Hf2 Pt4 Sb4 Ti1 in I-42m, #121
functional: r2SCAN
phonon frequency ω of the mode with the highest Raman intensity: 170 1/cm
percentage of the total Raman spectral area in the strongest line: 21
Raman scattering efficiency of the most intense mode: 1400 ×10⁻⁹ per cm per sr
sum of the scattering efficiencies of all Raman lines: 6700 ×10⁻⁹ per cm per sr
average electronic dielectric constant: 16.41

Ba1 La2 S4 in I-42d, #122
functional: r2SCAN and r2SCAN+rVV10
remark: signs depend on the cell's orientation
linear electro-optic coefficient r41: -1.16 pm/V
linear electro-optic coefficient r63: -0.06 pm/V

B1 Fe2 O12 P3 in P6₃/m, #176
functional: r2SCAN+U
highest phonon frequency ω_max: 1456 1/cm
maximum longitudinal phonon frequency at the Gamma point: 1456 1/cm
mean vibrational frequency: 541 1/cm
Debye temperature θD from the average phonon frequency: 1037 K
width of the largest phonon bandgap: 209 1/cm
ZPE: 100.6 meV/atom

Cu1 F1 Se1 Sn1 in P4/nmm, #129
functional: HSE06 with spin–orbit coupling
intrinsic charge-carrier density (ni, 600 K): 9.5e+14 per cm³
intrinsic charge-carrier density (ni, 900 K): 9.8e+16 per cm³

Mg1 O6 Ti2 V1 in R3, #146
functional: r2SCAN+U and HSE06
C15: 3.9 GPa

Cu2 P7 in C2/m, #12
functional: r2SCAN
E_hull: 0.0 meV/atom
cohesive energy per atom: 3.65 eV atom⁻¹
calculated density: 3.57 g/cc

KHC3O2 in P21/c, electrons
functional: HSE06 with spin–orbit coupling
remark: The electrons are so heavy that they may hop rather than move in bands, which the calculation assumes
thermopower at room temperature for a doping level of 1e+18 cm⁻³: -744 μV/K
thermopower at room temperature for a doping level of 1e+19 cm⁻³: -546 μV/K
thermopower at room temperature for a doping level of 1e+20 cm⁻³: -347 μV/K
thermopower at room temperature for a doping level of 1e+21 cm⁻³: -145 μV/K

As4 Si2 Sn1 in P-42m, #111, at 300 K
functional: r2SCAN
third-order force as a percentage of the second-order force for classical thermal displacements: 16
% of heat-carrying phonon scattering from 4ph processes: 7
wave-like tunneling share of κL in percent: 0.00

Bi2 K2 Mg1 Yb1 in P-4m2, #115, at 600 K
functional: r2SCAN+rVV10
frequency at 50% cumulative lattice thermal conductivity: 24 1/cm
frequency at 90% cumulative lattice thermal conductivity: 54 1/cm

Ca1 F8 In2 in C2/m, #12
functional: r2SCAN
vibrational free energy at 50 K: 48 meV/atom
vibrational free energy at 100 K: 45 meV/atom
vibrational free energy at 200 K: 32 meV/atom
vibrational free energy at 298 K: 9 meV/atom
vibrational free energy at 600 K: -99 meV/atom
vibrational free energy at 1000 K: -301 meV/atom

half-Heusler YPdBi in F-43m, #216
functional: r2SCAN
remark: may be too low, without LO-TO splitting
highest phonon frequency ω_max: 174 1/cm

Ba1 Ca2 Sb2 in P-3m1, #164
functional: r2SCAN with spin–orbit coupling
σ/τ at zero doping and T = 900 K: 0.0018 ×10¹⁸ per Ω m s

Al4 C6 Zr3 in R-3m, #166
functional: r2SCAN
thermal expansion coefficient along the a axis at room temperature: 4.9 ×10⁻⁶ K⁻¹
αb (300 K): 4.9 ×10⁻⁶ K⁻¹
linear thermal expansion coefficient along the c axis at room temperature: 7.8 ×10⁻⁶ K⁻¹

Cs3 Er2 I9 in P6₃/mmc, #194
functional: r2SCAN+rVV10
vibrational free energy at 50 K: 9 meV/atom
vibrational free energy at 100 K: -5 meV/atom
vibrational free energy at 200 K: -47 meV/atom
vibrational free energy at 298 K: -101 meV/atom
vibrational free energy at 600 K: -313 meV/atom
vibrational free energy at 1000 K: -655 meV/atom

Ag1 Mg1 Sb1 in F-43m, #216, at 300 K
functional: r2SCAN+rVV10
frequency at which the normalised accumulated lattice thermal conductivity for 100 nm crystallites reaches 50%: 48 1/cm
frequency at which the normalised accumulated lattice thermal conductivity for 100 nm crystallites reaches 90%: 105 1/cm

PuNi3-type YNi₃
functional: r2SCAN
percentage lattice strain Δa/a at 1% volume dilatation: 0.33
percentage lattice strain Δc/c at 1% volume dilatation: 0.34

Ca5YZn6 in Cmmm
functional: r2SCAN
root-mean-square Fermi velocity: 0.59 ×10⁶ m/s
ω_log: 11 meV
Allen–Dynes root-mean-square phonon frequency ω2: 14 meV
EPC constant λ × second moment of the phonon energy ⟨ω²⟩: 82 meV²
phonon energy at which the cumulative electron-phonon coupling λ(ω) reaches half its total: 10 meV
phonon cutoff energy: 24 meV

Sc3Ir2PdSn3 in P-62m
functional: r2SCAN
ħω_p,a: 1.4 eV
c-axis plasma frequency: 3.5 eV

chalcopyrite CuInSe₂ in I-42d, #122, at 300 K
functional: r2SCAN
lattice thermal conductivity along the a axis: 7.6 W/mK
b-direction phonon thermal conductivity kph: 7.6 W/mK
lattice thermal conductivity along the c axis: 7.9 W/mK
experiment: thermal conductivity 3.7 W/(m K) (298 K), thermal conductivity 0.086 W/(cm K) (273 K)

wurtz-kesterite Ag₂ZnSiS₄
functional: r2SCAN
temperature coefficient of the band gap at room temperature: -0.42 meV/K
zero-point renormalisation (ZPR) of Eg: -122 meV
vibrational correction to the energy gap at room temperature including zero-point motion: -198 meV
change in band gap from 0 to 300 K: -76 meV
average electronic dielectric constant: 5.80

Au1 F1 in P2₁/m, #11
functional: r2SCAN+rVV10
mean vibrational frequency: 205 1/cm
Debye temperature θD from the average phonon frequency: 394 K
width of the largest phonon bandgap: 27 1/cm
ZPE: 38.2 meV/atom
cv at 298 K: 0.208 J/g·K

C3 Ca3 N3 Rh1 in P6₃/m, #176
functional: HSE06 with spin–orbit coupling
σ/τ at zero doping and T = 900 K: 0.0053 ×10¹⁸ per Ω m s

Ca1 O2 Zn1 in Pna2₁, #33
functional: r2SCAN
electron Fröhlich parameter αe: 1.49
binding energy of the electron polaron: 101 meV
m*_pol (electron): 0.50 m_e
hole Fröhlich coupling constant: 5.09
Eb (hole polaron): 367 meV
mean LO phonon frequency ωLO: 67 meV

Dy2O3 in Ia-3
functional: r2SCAN
mean linear thermal expansivity at 1000 K: 7.8 ×10⁻⁶ K⁻¹
mean linear thermal expansivity at 1300 K: 7.9 ×10⁻⁶ K⁻¹